Calculated properties

With HISS, we obtain for a Cu atom occupying an In lattice site (CuIn) in cubic indium sesquioxide (on the In site with 6 O neighbours at a mean 2.18 Å, net spin 2 μB at charge 0 and 1 μB at charge -1, in a metastable form at charge -1) (remark: the host also self-traps holes; such values missed their lab check) an emission width at 0 K (hole capture at charge -1) of 0.45 eV.

Calculations on dissociation of adsorbed SiH₃OCH₃ into SiH₂OCH₃* and H* on Si-terminated TaSi₂(101̄2) with harmonic transition-state theory on optB88-vdW//rev-vdW-DF2 (remark: the same calculation in rev-vdW-DF2 missed its lab check on barriers) yield a log10 of the forward rate constant in s⁻¹ (200 °C) of 10.5, a log10 of the forward rate constant in s⁻¹ (300 °C) of 10.8, a log10 of the forward rate constant in s⁻¹ (400 °C) of 11.0 and a log10 of the reaction probability per collision from the gas (300 °C) of 0.0.